First-principles data

compound; symmetry; system; theory; remark; result
chromium(III) telluride (Cr2Te3); No. 148; Te_{i}[0] defect, simulation box of 30 atoms; LDA; doubtful; "electronic density of states near the Fermi level (within about 0.4 eV) 0.695 states/eV per atom; total spin moment per cell 1.488 Bohr magnetons"
TiNb2Al8; No. 12; -; PBE; -; "electronic density of states near the Fermi level (within about 0.4 eV) 0.465 states/eV per atom; enthalpy of mixing ΔH_mix from the C2/m end members Nb3Al8 and Ti3Al8 4.083 meV per atom"